Computed values

| Compound | System | Method | Remark | Result |
|---|---|---|---|---|
| interstitial O in amorphous In-Ga-Zn oxide (In:Ga:Zn = 4:1:1) | at a site where it rests at charge 0 as a peroxide ion, with O bonded to In at 2.16 Å, In at 2.18 Å, and O bonded to Zn at 2.07 Å, In at 2.32 Å, In at 2.40 Å | r2SCAN | a learned potential made the glass; not checked against measurements, and a related check on crystals missed; a single hole may be bound too weakly; one site in one model | correlation energy U -0.46 eV |
| Ga_W in a-W2N | averaged over sites | RPBE on r2SCAN geometries | not checked against measurements; a learned potential made the glass; sites were chosen for an easy hop of the host's atom | vacancy binding energy, E_b, with a neighbouring W vacancy (positive if attractive) 0.10 eV |
| InGaZnO4 (amorphous, low density, 5.53 g/cm³) | In atom (bonded to 6 O; to 5 O without the defect; 3.20 Å from the defect) at interstitial H (charge -1; as a hydroxyl; nearest metals Ga at 2.3 Å, Ga at 2.4 Å, Ga at 3.0 Å, Ga at 3.0 Å and Ga at 3.1 Å) | r2SCAN | not checked against measurements; a learned potential made the glass; metals trap two of the electrons, and in HSE06 such forms are almost never as stable as charge +1; includes a lasting rearrangement of the glass; without the cell's charged background, about 0.2 eV higher per unit of positive charge; with the core hole its sign may differ | initial-state In 1s core-level shift (CLS) from the mean In binding energy in the defect-free film -0.60 eV; initial-state In 1s core-level binding energy shift relative to the same atom in the defect-free structure -0.56 eV |
| Ge(001)-(2×1) with no spectator adsorbates around the reaction site | reaction SiH2Cl* → SiHCl* + H* (decomposition of an adsorbed fragment; the group's H moves to a surface Ge atom that is bonded to its site, and its Si atom bonds to a surface Ge atom that is bonded to its site) at neighbouring atoms of two dimers in one row (Ge-SiH2Cl and Ge-Cl), 2.56 nm² supercell | transition-state theory on r2SCAN+rVV10 | this method missed its lab check on barriers; a state with two lone dangling bonds may have a lower, spin-polarized form | lg(k/s⁻¹), path start → TS, at 300 °C 6.7; lg(k/s⁻¹), path start → TS, at 400 °C 7.6; lg(k/s⁻¹), path start → TS, at 500 °C 8.3 |
| Mo(110), with half a layer of O in threefold hollows (2×1) | F atom (bonded to 3 Mo of the surface; one of 2 alike) of reacted MoF6 (split into F4Mo (on Mo and O) and 2 × F (on Mo)), coverage 0.89 per nm² | r2SCAN+rVV10 | other products may be lower | shortest adsorbate–surface F–Mo distance 2.10 Å; longest F–Mo(surf) bond length 2.29 Å; height h above the top non-H atom of the adsorbate-free slab 0.2 Å |
| CH4 on Si-terminated NbSi2(10-12) | - | detailed balance with unit sticking on optB88-vdW//rev-vdW-DF2 | the same calculation in rev-vdW-DF2 missed its lab check on binding energies | log10(k_des/s⁻¹) at 200 °C 11.0; log10(k_des/s⁻¹) at 300 °C 11.1; log10(k_des/s⁻¹) at 400 °C 11.2 |
| Be-substituted wurtzite ZnO (8.33% cation-site substitution) | unstressed, disorder represented by a single Zn44Be4O48 quasirandom cell | PBEsol | the same calculation in r2SCAN+rVV10 missed its lab check | ion-clamped dielectric constant perpendicular to c 4.83; high-frequency dielectric constant parallel to the c axis 4.92 |
| am-Ga2O3 | Ga atom (bonded to 4 O; 3.18 Å from the defect) at an O vacancy (charge +2; the missing O was bonded to 3 Ga; nearest metals Ga at 2.4 Å, Ga at 2.4 Å, Ga at 3.0 Å, Ga at 3.2 Å and Ga at 3.5 Å) | LAK on r2SCAN geometries | such values missed their lab check; a learned potential made the glass; includes a lasting rearrangement of the glass | NQCC C_Q for Ga-71 17.0 MHz |
| shorted metal-ferroelectric-metal structure of Pca2_1 Hf0.5Zr0.5O2(001) with Mo(110) as top and bottom electrodes | 8-cation-layer monodomain film, cation-ordered, sharp interfaces, bcc Mo electrodes strained to the film lattice, 1/2 excess H per terminal cation at the top interface, P referenced to cubic fluorite and directed away from the top electrode | TASK on r2SCAN+rVV10 geometries | the same calculation in HSE06 missed its lab check | conduction-band offset from the electrode Fermi level (P away from the interface) 1.86 eV; electron Schottky barrier height with polarization pointing toward the interface 1.72 eV; E_F − E_V at the interface that the polarisation points away from 3.47 eV; p-type Schottky barrier with polarisation pointing towards the interface 3.61 eV |
| the aqueous conversion of [Pb(C2H6O7P2)(H2O)3] (roughly square pyramidal, singlet, ligand bound by 2 phosphoryl O, protonated at alcohol O and phosphoryl O ×2) to [Pb(C2H6O7P2)(H2O)2] (seesaw, singlet, ligand bound by 2 phosphoryl O, protonated at alcohol O and phosphoryl O ×2) | balanced by liquid water; ligand, in any protonation state: 1-hydroxyethane-1,1-diphosphonate | PBE0-D3(BJ)/SMD//B3LYP-D4 with no outer waters | not checked against measurements | standard free energy change ΔG° at 25 °C -3.5 kJ/mol |
| transition state of the gas-phase silylation WH2Cp2 + Si2H6 → WH(SiH3)Cp2 + SiH4 | on the singlet potential energy surface | ωB97X-D3(BJ) | - | modulus of the imaginary frequency ω‡ 222 cm^-1; r(H–Si) for the extra bond linking the two reactants 1.79 Å; Mayer bond order (MBO) of the additional H–Si bond linking the reactants 0.23; Hirshfeld charge of the first reactant fragment 0.55 e |
| B + Rb system (two neutral atoms in free space) | state: lowest found, energy reference: free atoms | scalar-relativistic Hartree-Fock | not checked against measurements | pair interaction energy at an interatomic distance of 1.5 Å 7.853 eV; pair interaction energy at an interatomic distance of 1.6 Å 5.866 eV; pair interaction energy at an interatomic distance of 1.8 Å 3.242 eV; pair interaction energy at an interatomic distance of 2 Å 1.615 eV; pair interaction energy at an interatomic distance of 2.2 Å 0.627 eV; pair interaction energy at an interatomic distance of 2.4 Å 0.086 eV |
| Si(111), with one H on each top Si atom | Mo atom (in Cl2HMoO2; bonded to 2 O, H and 2 Cl, and to Si of the surface) of reacted MoO2Cl2 (split into Cl2MoO (on H and Si) and O (on Si)), coverage 0.87 per nm² | r2SCAN ΔSCF on r2SCAN+rVV10 geometries | not checked against measurements; other products may be lower; less sure, as electrons probably drifted into a level that the hole pulls down; less sure for a transition metal in a compound | Mo 3d5/2 core-electron binding energy shift (ΔCEBE) from Mo attached to 2 O and 2 Cl in an isolated MoO2Cl2 molecule -4.87 eV; relaxation part of the Mo 3d5/2 XPS chemical shift relative to molybdenum bonded to 2 oxygen and 2 chlorine atoms in gas-phase MoO2Cl2 -2.49 eV |
| 4H-carborundum | cobalt at an interstitial site (Co_i), 4H polytype, charge +1, spin 1, about C3v symmetry, nucleus: Si with 4 C at 1.88 to 1.90 Å, 3.78 Å from the atom with the most spin, mean of 3 alike | HSE06 | the isotropic part lacks core polarization | smallest-magnitude principal value of the ²⁹Si hyperfine tensor -5.68 MHz; intermediate-magnitude principal value of the ²⁹Si hyperfine tensor -5.99 MHz; largest-magnitude principal value of the ²⁹Si hyperfine tensor -7.89 MHz |
| clean MgO(100) surface | Si atom (in C3H9Si; bonded to 3 C, and to O of the surface) of the adsorbed product of the step SiMe3(NMe2) → SiMe3* + NMe2*, surface concentration Γ = 0.71 nm⁻² | PBEsol ΔSCF on r2SCAN+rVV10 geometries | not checked against measurements; the product may have lower forms | Si 2p3/2 XPS chemical shift vs. Si bonded to N and 3 C in gas-phase DMATMS -0.59 eV |
| second transition state in the aqueous cleavage of the Si-Si bond of SiH(SiH3)(OH)-SiH3 (a cluster model of silicon) by water | 3 further explicit waters, in pure water, associative path; at this point: Si-Si breaks | ωB97M-V/SMD//B3LYP-D4 | - | WBI of the Si–Si bond to the leaving group 0.17; partial charge on the central Si from IAO population analysis 1.16 e; partial charge on the leaving silicon from intrinsic atomic orbital analysis -0.26 e |